- NbPtGe in Pnma, orthorhombic: HSE06 D(E) averaged from about 0.4 eV below to about 0.4 eV above E_F 0.423 states/eV per atom
- Pd₃Fe₇ in C2/m, monoclinic, (010)-layered antiferromagnetic order: r2SCAN+rVV10 D(E) averaged from about 0.4 eV below to about 0.4 eV above E_F 0.921 states/eV per atom, maximum site-projected spin moment 3.129 μB
- Zr₂Pt₂Se₅Te₃ in Pm, monoclinic, -0.8% [100] uniaxial strain: OFR2 D(E) averaged from about 0.4 eV below to about 0.4 eV above E_F 0.245 states/eV per atom
- Fe₂CuPdTe₈ in C2/m, monoclinic: PBEsol+SOC D(E) averaged from about 0.4 eV below to about 0.4 eV above E_F 0.710 states/eV per atom, maximum site-projected spin moment 0.518 μB, largest single-atom μ_orb (magnitude) 0.060 μB
- La₉Rh₂Sn₃ in P-3m1, trigonal: PBEsol D(E) averaged from about 0.4 eV below to about 0.4 eV above E_F 0.894 states/eV per atom
- In₅AlP₃Sb₃ in Amm2, orthorhombic, +0.8% [010] uniaxial strain: HSE06 D(E) averaged from about 0.4 eV below to about 0.4 eV above E_F 0.294 states/eV per atom, E(ε) − E(0) 0.568 meV per atom, σ_uniaxial (tensile > 0) 0.942 GPa
- Pd₈AuGe₂ in C2/m, monoclinic, (001) in-plane biaxial strain of +3%, no out-of-plane cell relaxation: r2SCAN D(E) averaged from about 0.4 eV below to about 0.4 eV above E_F 0.448 states/eV per atom, direction-averaged in-plane stress σ_ip (positive for tension) 7.837 GPa
- BaCa3Rh6Cu2 in R3m: PBEsol D(E) averaged from about 0.4 eV below to about 0.4 eV above E_F 0.935 states/eV per atom
- InBi₄Se₇ in P-3m1, trigonal, -2% biaxial strain parallel to (0001): r2SCAN+D3(BJ) (remark: doubtful: the average over energy may be far from the value at the Fermi level itself, and can even change the other way) D(E) averaged from about 0.4 eV below to about 0.4 eV above E_F 0.225 states/eV per atom
- MnPt2Pd8 in C2/m, no spin: HSE06 D(E) averaged from about 0.4 eV below to about 0.4 eV above E_F 0.830 states/eV per atom
- C14H12N2Se4 in P-1: r2SCAN+D4 D(E) averaged from about 0.4 eV below to about 0.4 eV above E_F 0.092 states/eV per atom
- BaCaMnCoO₅ in I4/mmm, tetragonal, +1% [001] uniaxial strain: optPBE-vdW D(E) averaged from about 0.4 eV below to about 0.4 eV above E_F 0.493 states/eV per atom, spin polarisation of the electronic states near the Fermi level -32.98 %, maximum site-projected spin moment 3.030 μB